First-principles data

Ni3RhSi4 (P21/m) by r2SCAN, from the Fermi surface -> mean plasma energy ħω_p 4.01 eV
Hf4N3 (R-3m), spin-orbit: if heavy by the Boltzmann equation for a metal (r2SCAN, scaled by Ziman's formula, with PBEsol's spin-orbit correction) -> ρ_ph(77 K) from Ziman's formula (r2SCAN, with any SOC correction) 4.32 micro-ohm cm